Calculations on a (11-20)-oriented surface of IrB<sub>3</sub> (iridium boride) in P-6m2, #187 (4.4 Å thick film) with r2SCAN+D3(BJ)+SOC yield a specific surface energy of 2.5 J/m^2.
With r2SCAN meta-GGA, we obtain for the (110) surface of MgHf2Ir3 in P4/mmm (8.9 Å film) a specific surface energy of 1.9 J/m^2.
With r2SCAN+D3(BJ)-ATM, we obtain for the (100) surface of Ag4ZnIn2 in C2/m (11.6 Å film) a specific surface energy of 0.9 J/m^2.
Calculations on a (10-10)-oriented surface of intermetallic Fe<sub>2</sub>CoNi<sub>3</sub> in P-3m1, #164 (8.5 Å thick film) with DFT-LDA (remark: doubtful: it includes the strain energy of another functional's geometry) yield a specific surface energy of 3.0 J/m^2.
Calculations on a (10-10)-oriented surface of intermetallic SrCa<sub>2</sub>MgAu<sub>4</sub> in R-3m, #166 (5.7 Å thick film) with r2SCAN meta-GGA yield a specific surface energy of 0.7 J/m^2.
With r2SCAN meta-GGA, we obtain for a (10-10)-oriented surface of intermetallic Sc<sub>3</sub>PtGa<sub>2</sub>Al<sub>3</sub> in P-62m, #189 (17.3 Å thick film) a specific surface energy of 1.7 J/m^2.
Calculations on a (010)-oriented surface of Cd<sub>2</sub>HgSeTe<sub>2</sub> in Cmc2<sub>1</sub>, #36 (11.7 Å thick film) with HSE06 hybrid DFT yield a specific surface energy of 0.2 J/m^2.
With GGA-PBEsol, we obtain for the (010) surface of Cs2PdAuO4 in Amm2 (5.2 Å film) a specific surface energy of 0.1 J/m^2.
Calculations on a (10-10)-oriented surface of intermetallic IrCo in P-3m1, #164 (4.6 Å thick film) with HSE06 hybrid DFT (remark: doubtful: it includes the strain energy of another functional's geometry) yield a specific surface energy of 2.3 J/m^2.
Calculations on a (100)-oriented surface of Na<sub>3</sub>BrI<sub>2</sub> in Immm, #71 (11.0 Å thick film) with GGA-PBEsol yield a specific surface energy of 0.2 J/m^2.
Calculations on a (010)-oriented surface of Mn<sub>2</sub>TiS<sub>4</sub> (manganese titanium sulfide) in C2/m, #12 (8.2 Å thick film) with HSE03 (remark: doubtful: it includes the strain energy of another functional's geometry) yield a specific surface energy of 0.1 J/m^2.
Calculations on a (11-20)-oriented surface of NbPtGe (niobium platinum germanide) in P-6m2, #187 (10.8 Å thick film) with HSE06 hybrid DFT (remark: doubtful: it includes the strain energy of another functional's geometry) yield a specific surface energy of 1.7 J/m^2.
Calculations on a (110)-oriented surface of intermetallic BaCaZn in P4/nmm, #129 (5.4 Å thick film) with PET-OMat-S (machine-learned potential) yield a specific surface energy of 0.4 J/m^2.
With HSE06 hybrid DFT, we obtain for the (10-10) surface of Mg3Y3PtPd2 in P-62m (6.3 Å film) (remark: doubtful: it includes the strain energy of another functional's geometry) a specific surface energy of 1.2 J/m^2.
Calculations on a (010)-oriented surface of SrYCuS<sub>3</sub> (strontium yttrium copper sulfide) in P2<sub>1</sub>/m, #11 (5.8 Å thick film) with GGA-PBEsol yield a specific surface energy of 1.0 J/m^2.
With PET-OMAD-S (machine-learned potential), we obtain for a (001)-oriented surface of intermetallic PtCu<sub>5</sub> in P2/m, #10 (12.5 Å thick film) a specific surface energy of 1.8 J/m^2.
With MACE-MPA-0 (machine-learned potential), we obtain for a (101)-oriented surface of intermetallic Ti<sub>2</sub>RuNi<sub>2</sub>Al<sub>5</sub> in P4/mmm, #123 (11.4 Å thick film) a specific surface energy of 2.2 J/m^2.
With DFT-LDA, we obtain for a (11-20)-oriented surface of TlCdSbBr<sub>6</sub> in P312, #149 (14.3 Å thick film) (remark: doubtful: it includes the strain energy of another functional's geometry) a specific surface energy of 0.2 J/m^2.
With r2SCAN meta-GGA, we obtain for a (110)-oriented surface of HfGe<sub>2</sub> (hafnium germanide) in Cmcm, #63 (3.7 Å thick film) a specific surface energy of 1.6 J/m^2.
With r2SCAN+rVV10, we obtain for a (110)-oriented surface of intermetallic Y<sub>2</sub>PdAg in P4/mmm, #123 (14.9 Å thick film) a specific surface energy of 1.2 J/m^2.
With optB88-vdW, we obtain for a (100)-oriented surface of YRu<sub>2</sub>CP in Cmcm, #63 (3.7 Å thick film) (remark: doubtful: it includes the strain energy of another functional's geometry) a specific surface energy of 2.0 J/m^2.
With DFT-LDA, we obtain for the (10-10) surface of ScCu3Ga2 in P63/mmc (10.7 Å film) (remark: doubtful: it includes the strain energy of another functional's geometry) a specific surface energy of 1.7 J/m^2.
Calculations on a (11-20)-oriented surface of BaGeAs in P-6m2, #187 (13.7 Å thick film) with DFT-LDA yield a specific surface energy of 0.4 J/m^2.
Calculations on a (11-20)-oriented surface of intermetallic Hf<sub>2</sub>NiCu<sub>3</sub>Ga<sub>2</sub> in P3m1, #156 (6.2 Å thick film) with r2SCAN meta-GGA yield a specific surface energy of 1.9 J/m^2.